a-TiO₂, reaction Ti-O + H2O → Ti-OH + H-O of one molecule with one Ti-O bond, at the top of the reaction barrier for one typical 2.02 Å bond, first shell of the attacked Ti: 6 O, of the leaving O: 3 Ti at 101° and 138° to the bond by r2SCAN+rVV10 (remark: a learned potential made the glass; other bonds change too; the attacked bond doesn't fully break; a higher saddle may lie on the way) -> internuclear distance r between the attacked titanium and the leaving oxygen 2.66 Å, interatomic distance from the attacked Ti center to the O of the reacting molecule 2.60 Å, separation between the incoming molecule's O and the transferred H 1.07 Å, distance between the leaving-group oxygen and the transferring hydrogen 1.42 Å